Compound & System & Method & Remark & Result \\
\hline
bare AlN(10-10) & F atom (bonded to W, and to Al of the surface; one of 3 alike) of intact adsorbed WF6, coverage 1.08 per nm² & r2SCAN ΔSCF on r2SCAN+rVV10 geometries & not checked against measurements; partly dissociated, with a bond stretched by over 18%; at best metastable, as a reacted form is lower & initial-state component of the F 1s binding energy shift with respect to F bound to W in gaseous WF6 -1.20 eV \\
Si(100)-(2×1):H with H–Si–Si–H dimers & F atom (bonded to Ta; F-Ta 1.87 Å; one of 4 alike) of intact adsorbed TaF5, adsorbed at an areal density of 0.85/nm² & r2SCAN ΔSCF on r2SCAN+rVV10 geometries & not checked against measurements & initial-state part of the F 1s shift (relative to F bonded to Ta in gaseous TaF5, 1.88 Å from its heavy neighbour) -0.32 eV \\
β-Si3N4(0001) with 6.0 NH2 and 6.0 NH per nm² & F atom (bonded to W; one of 6 alike) of intact adsorbed WF6, coverage 0.67 per nm² & r2SCAN ΔSCF on r2SCAN+rVV10 geometries & not checked against measurements & initial-state component of the F 1s binding energy shift with respect to F bound to W in gaseous WF6 -2.55 eV \\
bare C54-TiSi2(001) & F atom (in F3S; bonded to S; F-S 1.73 Å) of reacted SF6 (split into F3S (on Si) and 3 × F (on Ti)), coverage 0.64 per nm² & r2SCAN ΔSCF on r2SCAN+rVV10 geometries & not checked against measurements; the thin slab distorts; the surface is metastable, as it has a lower form; other products may be lower & F 1s binding-energy shift excluding final-state relaxation, relative to F bound to S in gaseous SF6 and aligned to the vacuum level by adding the adsorbate-free work function -3.82 eV \\
hydroxylated m-HfO2(-111) slab with 2.3 singly coordinated and 2.3 bridge-bonded OH groups per nm² of surface & F atom (bonded to Xe) of intact adsorbed XeF2, adsorbed at an areal density of 0.76/nm² & r2SCAN ΔSCF on r2SCAN+rVV10 geometries & not checked against measurements; at best metastable, as a reacted form is lower & initial-state component of the F 1s binding energy shift with respect to F bound to Xe in gaseous XeF2 0.82 eV \\
bare (110)-oriented tungsten surface & F atom (bonded to Mo, and to W of the surface; one of 2 alike) of intact adsorbed MoF6, adsorbed at an areal density of 0.88/nm² & r2SCAN ΔSCF on r2SCAN+rVV10 geometries & not checked against measurements; partly dissociated, with a bond stretched by over 18%; at best metastable, as a reacted form is lower & F 1s binding-energy shift excluding final-state relaxation, relative to F bound to Mo in gaseous MoF6 and aligned to the vacuum level by adding the adsorbate-free work function -1.29 eV \\